## LaSiN2H in Pca2_1, orthorhombic, (010) slab
PBEsol results
ionization potential (IP): 5.77 eV

## In3Te in R-3m, (10-11) surface
r²SCAN+rVV10 results
workfunction: 4.24 eV

## ScSiTe3 in R-3, rhombohedral, temperature: 300
Boltzmann equation in PET-OMat, on a structure that the potential relaxed and DFT didn't results
mean lattice thermal conductivity κL at 300 K (BTE, machine learning potential): 3.88 W/m·K
average lattice thermal conductivity without isotope scattering at 300 K from the Boltzmann transport equation with a machine-learned interatomic potential: 3.96 W/m·K
phonon ⟨Γ/ω⟩ at 300 K (MLIP, BTE): 1.35 %
ratio of coherences' conductivity κC to total lattice thermal conductivity at 300 K (Boltzmann equation, machine-learned force field): 2.02 %
4ph share of the total scattering rate of heat-carrying phonons at 300 K (phonon BTE with an ML potential): 6.7 %
MLIP-BTE mean free path Λ50 at 50% thermal conductivity accumulation at 300 K: 68.4 nm

## Na3SrFe2(PO4)3 in C2/c
r²SCAN+U results
net spin moment: 0.00 μB per atom

## Ir2Ba2LiKO9 in P6_3/mmc, hexagonal
r2SCAN results
formation energy: -1.71 eV per atom

## CaMgNi2H6 in Fm-3m
PBEsol results
D_calc: 3.98 g/cm3
ΔE vs. competing phases: 9 meV/atom
electronic density of states at the Fermi level N(EF): 0.15 per eV per atom

## LaRu2RhB2 in Cccm
Meep, on r²SCAN results
WGP ER (λ = 365 nm): 37.2 dB
wire-grid polarizer transmittance at 365 nm: 64 %

## SnGe2O6 in P-31m, trigonal
MPB, on r²SCAN with the gap of HSE06 results
shortest wavelength with anomalous dispersion in a waveguide: 595 nm

## Be6B2S in Immm, orthorhombic
r2SCAN results
D_calc: 2.19 g/cm3
ΔE vs. competing phases: 164 meV/atom
E_coh per atom: 4.38 eV per atom
electronic density of states at the Fermi level N(EF): 0.03 per eV per atom

## Co17Al15 in Fm-3m
r2SCAN results
shear modulus μ: 127 GPa
elastic modulus (E): 310 GPa

## SrPb3Se4 in Pm-3m, temperature: 900, bands: hse06, carriers: electrons, doping: 19
perturbation theory (r²SCAN) results
ε∞ (AMSET input): 13.5

## HfOs2Si in Fm-3m, cubic
HSE06 results
calculated band gap Eg: 1.12 eV

## ScAgGeSe3 in R3m, rhombohedral
r2SCAN results
V/N: 23.9 Å³ per atom

## Y2Sr2N3 in R-3m, rhombohedral, spin-orbit: if heavy
r2SCAN results
minimum eigenvalue of the electron-phonon resistivity tensor ρe-ph at 300 K: 4.34 μΩ·cm
ratio of the resistivity along the least conductive direction to that along the most conductive: 258.01
ρph(77 K) from Ziman's formula (r2SCAN, with any SOC correction): 0.69 μΩ·cm
(1/ρ)(dρ/dT) of the phonon-limited resistivity at 300 K in r2SCAN with any SOC correction: 0.412 % per K
electron transport relaxation time τtr at 300 K (Drude model, r2SCAN, incl. any SOC correction): 181.9 fs
Drude plasma frequency from r2SCAN, SOC-corrected where applicable: 2.04 eV

## Cd3Li in Pm-3m, cubic
r2SCAN results
ωp,mid/ωp,max (principal values): 1
solar absorption efficiency of a flat surface: 12 %
light transmittance τv of a layer of thickness 10 nm under daylight illumination: 24 %
Q_LSP (−ε′/ε″) at 633 nm: 2.49
reflectance at 633 nm: 86 %
ΔR between polarizations at 633 nm: 0 points

## Nb12SnGe3 in Fm-3
LDA results
formation energy: -0.30 eV per atom

## ZnCdHg2S4 in I-42m, tetragonal
r²SCAN+rVV10 results
compression modulus: 67 GPa

## zinc-blende GaSb in F-43m, temperature: 600, bands: hse06, carriers: electrons, doping: 19
strained cells' levels (r²SCAN, without spin-orbit coupling) results
electron deformation potential: 7.9 eV

## Mo3Mg2O8 in R3m, rhombohedral
r2SCAN results
D_calc: 5.09 g/cm3
E_coh per atom: 5.65 eV per atom

## LaIr3B2 in P6/mmm, double counting: fixed, kelvin: 600
r²SCAN+DMFT at 600 K with a fixed double counting results
magnetic-ion share of the DMFT DOS at the gap edge where that share is smaller (0 if gapless or if a wide band sets the gap): 0.00 %

## In3S4 in C2/m
r2SCAN results
D_calc: 4.92 g/cm3
ΔE vs. competing phases: 48 meV/atom
E_coh per atom: 3.40 eV per atom
electronic density of states at the Fermi level N(EF): 0.17 per eV per atom

## SiAs2Se4 in Pccm
rev-vdW-DF2 results
net spin moment: 0.00 μB per atom

## TiScN2 in P4/mmm, tetragonal
r2SCAN results
ΔR between polarizations at 633 nm: 15 points
average interband ε2 from 800 to 2500 nm: 1.4
⟨σ_abs⟩/V over the 700–1350 nm band for a small sphere in H₂O: 23.7 μm² per μm³
⟨σ_abs⟩/V over the 400–700 nm band for a small sphere in H₂O: 16.6 μm² per μm³

## SnSi5 in P-3m1, trigonal
r2SCAN results
D_calc: 3.21 g/cm3
ΔE vs. competing phases: 98 meV/atom
E_coh per atom: 4.34 eV per atom